First-principles data

## Si, tin-silicon pair (Sn_Si–Si_i), charge +1, spin 1/2, about Cs symmetry, nucleus: Si with 5 Si at 2.34 to 2.45 Å, 2.44 Å from the atom with the most spin
HSE results
remark: this charge is never the stable one; the isotropic part lacks core polarization
isotropic ²⁹Si hyperfine coupling a: -46.8 MHz
axial ²⁹Si hyperfine coupling b (A∥ = a + 2b): -3.05 MHz